We ran r2SCAN+rVV10 on IO3 in C2/m and found that its formation energy per atom is -0.13 eV atom⁻¹.
When Co3Be7Si2 in I4/mmm is calculated with r2SCAN, the formation energy per atom is -0.22 eV atom⁻¹.
We ran r2SCAN on intermetallic Li$_{8}$Fe$_{3}$Pd$_{9}$ in Pmmm, orthorhombic and found that its formation energy per atom is -0.31 eV atom⁻¹.
When AgGaCl$_{4}$ (silver gallium chloride) in P$\bar{4}$2c, tetragonal is calculated with r2SCAN, the formation energy per atom is -1.12 eV atom⁻¹.
When intermetallic TaFeBi in F$\bar{4}$3m, cubic (NSP calculation) is calculated with r2SCAN+rVV10, the formation energy per atom is 0.24 eV atom⁻¹.
When Tl3SeF in R3c is calculated with vdW-DF-cx, the formation energy per atom is -0.81 eV atom⁻¹.
We ran r2SCAN+U on RbPdCrF$_{6}$ (rubidium palladium chromium fluoride) in Pnma, orthorhombic and found that its formation energy per atom is -2.56 eV atom⁻¹.
When BaCaTi2O6 in R3 is calculated with r2SCAN, the formation energy per atom is -3.38 eV atom⁻¹.